Formula & Space group & System & Method & Result \\
\hline
β-gallium oxide & - & In–Ca defect pair ($\mathrm{In_{Ga}}$–$\mathrm{Ca_{Ga}}$) & HSE06 & binding energy (positive if they attract) (Fermi level at the host's own trapped hole's level) 0.05 eV; binding energy (positive if they attract) (Fermi level at mid-gap) 0.02 eV; binding energy (positive if they attract) (Fermi level at the conduction band's bottom) 0.02 eV; binding energy (positive if they attract) (between neutral defects) 0.03 eV \\
ScPSe3S & P-1 & - & HSE06 & calculated layer band gap 2.33 eV \\
MgPdO$_{3}$(10-11) surface & R3c, #161 & terminated by O over Pd, O and Mg, from the bulk band edges & r2SCAN & electron affinity 5.79 eV \\
Al$_{0.969}$B$_{0.031}$P & F-43m, #216 & random solid solution & HSE06 & calculated band gap 2.24 eV \\